With TASK, we obtain for an O vacancy with added 2 H near the interface of amorphous HfO2 on amorphous SiO2 (2.0 Å into the amorphous HfO2 from interface 1) (remark: one site in one model; shallow levels aren't counted; the passivant doesn't stay bonded at the defect; the defect moves or rebonds away from this site) a thermodynamically stable charge state with EF at the valence band maximum of amorphous HfO₂ of 4 e and an equilibrium charge state at EF = EC in a-HfO₂ of 0.00 e.
With rev-vdW-DF2 with spin-orbit coupling, we obtain for monolayer ZrS2 on a polar monolayer of α-In2Se3-type Al2Se3 (1×1 on 1×1 cells, the polar layer strained to fit, as the polar layer's dipole switches from away from ZrS2 to toward it) (remark: not checked against measurements; rough, as the gap is nearly or fully closed) a change in the valence band discontinuity ΔEv (ZrS₂ minus polar layer) of -0.947 eV, a conduction-band offset shift Δ[Ec(ZrS₂) − Ec(polar layer)] of -1.005 eV and a shift in mean atomic-site electrostatic potential of ZrS₂ with respect to that of the polar layer of 0.976 V.
Calculations on the band of the bend of CH bonded to two C and Hf (mixed with the C-C stretch of CH bonded to two C and Hf; the 4th highest in wavenumber of 6 such; 2 modes per cell) at the reacting site after the step HfCp(NMe2)3 → Hf(C5H5)(NMe2)2* + NMe2* on clean silicon (100) surface with p(2×2) dimer buckling (1.2 nm² surface cell) with r²SCAN+rVV10 (remark: the product may have lower forms) yield a harmonic vibrational frequency of the band's lowest mode of 1028 cm⁻¹ and a harmonic vibrational frequency of the band's highest mode of 1035 cm⁻¹.
With r2SCAN, we obtain for interstitial hydrogen close to the interface of amorphous Al₂O₃ with the (001) face of In₂O₃ in the bixbyite structure (amorphous Al₂O₃ layer, 0.4 Å away from interface 2, bonded to 1 oxygen when the charge is +1 and to 1 indium when it is -1) (remark: one site in one model; one charge is only metastable; the same calculation in HSE06 missed its lab check) a thermodynamic charge transition level ε(+1/-1) above the valence-band maximum of bixbyite In₂O₃ of 3.45 eV.
With RPBE, we obtain for W diffusion along the Σ3 (112)[1-10] symmetric tilt grain boundary in bcc Mo (remark: the same calculation in r2SCAN missed its lab check) an Em of the substitutional W–Mo vacancy pair along [11̄0] of 1.43 eV and an Em of the substitutional W–Mo vacancy pair along [111̄] of 1.19 eV.
Calculations on gaseous MoF5(NiPr2) (name: (diisopropylamido)pentafluoromolybdenum) with ωB97M-V//ωB97X-D3(BJ) yield a weight of Mo-centered 4d orbitals in the relaxed anion's excess-electron orbital of 68 %, a weight of F-centered 2p orbitals in the relaxed anion's excess-electron orbital of 23 %, a contribution from outside the free atoms' occupied shells to the extra electron's orbital in the optimised anion of 6 % and a √⟨r²⟩ of the excess-electron orbital at the anion's equilibrium structure of 1.4 angstrom.
With DD-PBE0 on HSE06 geometries, we obtain for In on the Hf site complexed with Ta on the Hf site in monoclinic HfO₂ (P2₁/c) (charge -1, spin 1/2, about C1 symmetry, nucleus: Hf with 7 O at 2.04 to 2.24 Å, 3.41 Å from the atom with the most spin) a net spin within the atom's Voronoi cell of 0.009 electrons.
With PW6B95-D3(BJ)//ωB97X-D3(BJ), we obtain for the reactant complex of the gas-phase oxidative addition Rh(EtCp) + H2O → RhH(EtCp)(OH) (total spin 1) (remark: not checked against measurements) a H(298 K) − ΣH(free reactants, 298 K) of -51.5 kJ/mol.
Calculations on the post-reaction complex of the gas-phase protolysis Nb(CH₃O)₅ + HCOOH → Nb(CH₃O)₄(HCOO) + CH₃OH (calculated as a singlet) with PW6B95-D3(BJ)//ωB97X-D3(BJ) (remark: not checked against measurements) yield a H(298 K) − ΣH(free reactants, 298 K) of -103.3 kJ/mol.
Calculations on a Zn atom (bonded to 4 O; 3.51 Å from the defect) at an O vacancy (charge +2; the missing O was bonded to 1 In and 3 Zn; nearest metals Zn at 2.0 Å, Zn at 2.2 Å, Zn at 2.5 Å, In at 2.6 Å and In at 3.3 Å) in a-In-Zn-O (cation ratio In:Zn = 1:5) with LAK on r²SCAN geometries (remark: such values missed their lab check; a learned potential made the glass) yield a ⁶⁷Zn C_Q of 36.4 MHz.
Calculations on a surface Zr atom (bonded to 6 O, and to O of the adsorbate; 1.3 Å below the adsorbate-free surface's top heavy atom) beside intact adsorbed SiMe3(OEt) on hydroxylated m-ZrO₂(1̄11) slab with 4.5 bridge-bonded OH per nm² of surface (surface coverage 0.75 nm⁻²) with PBEsol ΔSCF on r²SCAN+rVV10 geometries (remark: its lab check passed, but had no case like this; a bond of the surface opens; less sure for a transition metal in a compound) yield a Zr 3d5/2 core-level shift with respect to the substrate line of 0.39 eV.
Calculations on N on the O site complexed with Ti on the In site in bixbyite In₂O₃ (Ia3̄) (charge +3, C1 symmetry, local vibrational mode: the highest of 2 found about its light atoms, mainly a stretch of O-N) with r2SCAN yield a mode kinetic energy fraction on the defect N of 0.53, a fraction of the mode's kinetic energy on one O atom 1.36 Å from the defect N atom of 0.46 and an angle between ⟨110⟩ and the displacement of the defect N atom of 3 °.
Calculations on the reaction O-TiF3* + H2O → O-TiF2(OH)* + HF (co-reactant's ligand exchange; following O-H* + TiF4 → O-TiF3* + HF; the grafted Ti is bonded to one O and one OH of the surface) on hydroxylated anatase TiO2(001), with 4.7 terminal OH per nm² (1.28 nm² cell) with HSE06-D3(BJ)//r²SCAN+rVV10 (remark: r2SCAN+rVV10 missed its lab check on barriers) yield a forward reaction barrier from the adsorbed state of 0.81 eV, a TS energy vs. separated reactants of 0.18 eV, a reverse barrier from the adsorbed products of 0.13 eV and an energetic span of the reaction path, desorption included (largest rise from any state to a later one) of 1.05 eV.
Calculations on the vapor-phase conversion of CuI into CuH(OH)I via H₂O oxidative addition with PW6B95-D3(BJ)//ωB97X-D3(BJ) (remark: the same calculation in ωB97M-V missed its lab check on activation energies; part of the path wasn't followed, so the barrier may be higher) yield an enthalpy barrier at 298 K with respect to the free reactants on the triplet potential energy surface of 284.5 kJ/mol.
With PBEsol, we obtain for the band of the C-H stretch of CH bonded to two C and Ru (5 modes per cell) at the reacting site after the step RuCp2 → Ru(C5H5)* + C5H5* on clean Cu(111) (0.9 nm² surface cell) (remark: such values missed their lab check in r2SCAN+rVV10; the product may have lower forms) a mean harmonic wavenumber weighted by IR intensity of 3155 cm⁻¹.
Calculations on Rh(EtCp)(cod) adsorbed on Rh(111) precovered with 7.6 O per nm² (1.57 nm² cell, cod: 1,5-cyclooctadiene) with rev-vdW-DF2 (remark: includes a transfer of charge that depends on the cell, and is probably overstated; the layer has a lower arrangement that the search missed; the search may have missed a lower arrangement of the layer) yield a longest C-C bond length in the adsorbate of 1.54 angstrom and a d_max(Rh-C) within the adsorbate of 2.25 angstrom.
With RPBE//r²SCAN+rVV10, we obtain for the reaction SiH3Cl(g) → SiH3* + Cl* (dissociative adsorption) at the two atoms of one dimer (bare Si and bare Si) on 3C-SiC(001) (2×1), H-covered apart from the site (1.52 nm² supercell) (remark: not checked against measurements) an E_ads before reaction (negative = bound) of 0.12 eV and a reaction energy ΔE, separated reactants → product of -2.04 eV.
Calculations on the reaction Ir(EtCp)(CO)2* → Ir(CO)2* + (EtCp)* on Ir(111) precovered with 5.6 NH per nm² (supercell area of 1.61 nm²) with harmonic transition-state theory on optB88-vdW//rev-vdW-DF2 (remark: the same calculation in rev-vdW-DF2 missed its lab check on clean surfaces' barriers; the layer rearranges into a higher form than its reference, and a lower one may exist; an adsorbate's ring lies on the surface, and has nearly left its metal; the layer has a lower arrangement that the search missed; the barrier may be too high, as the path starts above the reactants' lowest state; the search may have missed a lower arrangement of the layer; no saddle, and the path may rise further; may be too fast, as any rise to the separated fragments isn't counted) yield a log10 k_fwd (s⁻¹) at 200 °C of 5.7, a log10 k_fwd (s⁻¹) at 300 °C of 7.0 and a log10 k_fwd (s⁻¹) at 400 °C of 8.0.
With RPBE, we obtain for atomic N adsorbed on TiN(111), with a full layer of F in the places of the next N (coverage of 1.08 nm⁻²) (remark: an idealized termination; a bond of the surface opens) a min. d(N–Ti), adsorbate N to surface Ti of 1.76 angstrom.
Calculations on the reaction O-H* + Sn(iPr)(NMe2)3 → O-Sn(iPr)(NMe2)2* + HNMe2 (first ligand exchange) on OH-terminated α-cristobalite SiO₂(101) with 4.9 OH nm⁻² as single silanols (cell area 1.63 nm²) with r²SCAN+rVV10 (remark: this method missed its lab check on barriers; no saddle was found; the barrier from the intact adsorbed state is unknown) yield a barrier height relative to the starting point of the path of 0.00 eV.
Calculations on the bound He–vacancy pair, with the vacancy on the Al site, in Ni₂Al₃ (P3̄m1) (most favorable of the nonequivalent Al sites, He surrounded by 5 Ni and 3 Al atoms) with RPBE on rescaled r²SCAN geometries (remark: not checked against measurements; a lower form may have been missed; includes the vacancy's move to another kind of site) yield an interstitial He–vacancy binding energy without zero-point correction (positive = attractive) of 0.05 eV and a He–vacancy binding energy (relative to interstitial He, positive for attraction, with r2SCAN ZPE correction) of 0.09 eV.
With r2SCAN, we obtain for a free-standing 0.76 nm thick (111) film of OsSi (Pm-3m) (9 atomic layers, both faces Si-terminated, 300 K, current along [10-1]) (remark: not checked against measurements) a width-normalized ballistic conductance of 5.91 G₀/nm, a Sharvin conductance per unit cross section GSh/A of 0.600 ×10¹⁵ S/m², a Sharvin conductance per unit area relative to the bulk value of 1.31 and a σ/σ_bulk (same constant τ) of 0.767.
Calculations on C on the O site in hexagonal La₂O₃ (net magnetization 2 μB (q = 0), 1 μB (q = -1)) with DD-r²SCAN (remark: such values missed their lab check) yield a reorganisation energy λ for q = 0, starting at the q = -1 equilibrium geometry of 0.75 eV, a Huang–Rhys factor in charge state 0, starting from the geometry of charge state -1 of 23, an accepting-mode phonon energy ħΩ for charge state 0, along the 0/-1 configuration coordinate of 25 meV, a reorganisation energy λ for q = -1, starting at the q = 0 equilibrium geometry of 0.76 eV, a Huang–Rhys factor in charge state -1, starting from the geometry of charge state 0 of 23 and an accepting-mode phonon energy ħΩ for charge state -1, along the 0/-1 configuration coordinate of 25 meV.
With LAK ΔSCF on r²SCAN geometries, we obtain for an O atom (bonded to 3 Al at 1.87 to 1.93 Å and 1 Ti at 2.20 Å; bonded to the added Al; 2.1 Å into the amorphous Al2O3 from the electrode's outer plane) at Al on N's site (2.1 Å into the amorphous Al2O3 from the electrode's outer plane) in a stack of TiN(001)/amorphous Al₂O₃/TiN(001) with an excess of 5.2 O atoms nm⁻² (remark: atoms' shifts narrowly missed their lab check; one small model of the interface; the stack has a lower, rebuilt form; includes a wider rearrangement of the stack; atoms move off their sites; the oxide's binding energies are probably too high) an O 1s core-electron binding energy (CEBE) from the Fermi level, with one-line calibration to experiment of 532.04 eV.
Calculations on the band of the O-H stretch of OH bonded to Ga and Mo (one mode per cell) at the reacting site after the step O-H* + MoO2Cl2 → O-MoO2Cl* + HCl on a-InGaZnO₄ surface at a coverage of 6.9 OH/nm² (1.2 nm² surface cell) with rev-vdW-DF2 (remark: one small patch, and a learned potential made the glass; the product may have lower forms) yield an average length of the stretching bonds of 0.973 angstrom.
With HISS, we obtain for the Cl dopant at the O site of amorphous Ga-Zn-O with cation ratio Ga:Zn = 2:1 (first coordination shell of the O site before defect formation: Ga 1.94 Å, Zn 1.97 Å, Zn 1.98 Å, Ga 2.13 Å) (remark: a learned potential made the glass; not checked against measurements; one site in one model) a Fermi level, counted upwards from the conduction band minimum, at which the ion takes two electrons and parts into a neutral O vacancy and a distant ion (charge +1) of -0.37 eV.
With r²SCAN-D4/SMD//B3LYP-D4, we obtain for Ti–N bond cleavage in TiF₃-NH₂ (a cluster model of an oxidized titanium nitride surface) by OH⁻ in aqueous solution (explicit solvation by 3 extra waters, 1 molar etchant, hydrolytic mechanism) (remark: this method missed its lab check; the metal has fewer neighbors than in many solids, so may react far more easily than its film; the metal may hold too few waters; ωB97M-V's barriers on metals are below measured ones) a free energy of activation ΔG_act (25 °C, max. rise from reactants or any prior minimum) of 28.5 kJ/mol and a base-10 logarithm of the per-bond Eyring rate in s⁻¹ at 25 °C and an etchant concentration of 1 mol L⁻¹ of 7.8.
Calculations on Ir on Sn's site in rutile SnO2 (P42/mnm) (net spin 2 μB at charge +1 and 1 μB at charge 0) with DD-r²SCAN (remark: such barriers missed their lab check, and real ones can be far lower) yield a classical electron trapping barrier from configuration-coordinate potential energy curves, defect charge +1 before capture of 0.41 eV, a Marcus barrier for electron capture in charge state +1 of 0.41 eV, a classical hole trapping barrier from configuration-coordinate potential energy curves, defect charge 0 before capture of 0.79 eV and an Eb (Marcus), hole capture, q = 0 of 0.75 eV.
With transition-state theory on HSE06-D3(BJ)//r²SCAN+rVV10, we obtain for the reaction Cr(CO)6 → Cr(CO)5* + CO (neutral ligand's displacement) on hydroxylated α-Al2O3(0001), with 15.3 bridging OH per nm² (1.37 nm² cell) (remark: not checked against measurements; the saddle may be that of another motion) a log₁₀ of the first-order rate constant for reaction from the adsorbed state, in s⁻¹, at 300 °C of 0.3 and a log₁₀ of the first-order rate constant for reaction from the adsorbed state, in s⁻¹, at 400 °C of 2.3.
With ωB97M-V/SMD//B3LYP-D4, we obtain for the second intermediate in the aqueous oxidation of the Ga-P bond of Ga(OH)2(H2O)-PH2 (a cluster model of GaP) by H2O2 (2 further explicit waters, etchant at 1 mol/L, multistep oxidation; at this point: with the bond whole and a new group other than water on the metal) a Wiberg bond order between the central Ga and the leaving P of 0.49, an IAO partial charge of the central Ga of 1.19 e and a leaving P atom charge (IAO) of 0.25 e.
Calculations on the etch reaction CaF2(s) + C2H6(g) → CaF(C2H5)(g) + HF(g) of CaF₂ in its bulk form (Fm-3m) with r²SCAN+rVV10 yield an overall ΔE per removed atom of 7.53 eV.
Calculations on S-doped BAs (F-43m, 6.25% of As sites substituted, 2.3×10²¹ cm⁻³) (periodic charge-neutral doping, pristine r2SCAN lattice constants, SOC not included) with LAK on r²SCAN geometries (remark: not checked against measurements) yield a free-electron count per dopant of 1.